ωB97M-V//ωB97X-D3(BJ) run on gaseous LaH(OiPr)2, name: hydridodiisopropoxolanthanum finished: H(1s) character of the hole left by vertical ionisation = 64 %, La(5d) character of the hole left by vertical ionisation = 12 %, La(6s) character of the hole left by vertical ionisation = 10 %, O(2p) character of the hole left by vertical ionisation = 7 %, rms radius of the hole orbital for vertical ionization = 1.6 angstrom